Simulation summary

| compound | space group | system | observed | method | remark | result |
|---|---|---|---|---|---|---|
| BiSbSTe₂ | C2/m | sheet, 1 layer | - | PBE+D3(BJ) | - | mean nearest-neighbor separation 2.950 Å; distance between the outermost atomic planes 7.005 Å; unit-cell parameter a 4.173 Å; b-axis lattice constant 7.245 Å |
| CdI2-type FeBr₂ | - | sheet, 1 layer | - | r2SCAN+rVV10 | - | mean nearest-neighbor separation 2.605 Å; distance between the outermost atomic planes 2.982 Å; unit-cell parameter a 3.701 Å |
| cubic K2PtBr6 | Fm-3m | (111) surface, 5.8 Å film | - | DFT-LDA | - | conduction band minimum below the vacuum level 4.97 eV |
| CaGa2GeTe | P63mc | - | - | PET-MAD-S 1.6 (machine-learned potential) | - | volume per atom 26.2 Å3/atom |
| Ge2Sn3SiN8 | Pm | - | - | SevenNet-l3i5+D3(BJ) (machine-learned potential) | - | volume per atom 14.1 Å3/atom |
| SnPbGe2 | Pmn21 | (100) surface, 8.8 Å film | - | r2SCAN+D3(BJ) | doubtful | near-Fermi-level density of states (DOS, window half-width ≈ 0.2 eV) 0.102 states/eV per atom |
| Cs₄HfZrBr₁₂ | R3̄m | - | - | DFT (PBEsol) | - | ΔEf -1.83 eV atom⁻¹ |
| W₃SSe₅ | - | sheet | - | DFT (r2SCAN) | - | ΔEf -0.65 eV atom⁻¹ |
| InAs | Pa3̄ | (0 0 1) slab, 7.4 Å film | InAs (F-43m): surface energy = 0.43 J/m² (single crystal, (110) face, indentation) | DFT (PBEsol) | doubtful: the cells may differ in a second way, such as a distortion that only some of them made, so their differences needn't come from the stated change | surface energy 0.33 J/m2 |
| InGa₂Al₂As₅ | Cm | - | - | PBE+D3(BJ) | - | reciprocal of the direction-averaged inverse hole effective mass 0.101 mₑ |
| ordered Sc₀.₅Ga₀.₅N | P2/m | - | - | DFT (r2SCAN) | doubtful: it includes the strain energy of another functional's geometry | ΔEf -1.16 eV atom⁻¹ |
| MnAu₂ | I4/mmm | - | ordered moment = 3 μB (CaC2 type, for Mn) | optB86b-vdW | - | near-Fermi-level density of states (DOS, window half-width ≈ 0.2 eV) 0.328 states/eV per atom; average Fermi velocity 7.803 10⁵ m/s; spin polarization near the Fermi level -4.95 %; largest on-site spin moment 3.784 μB |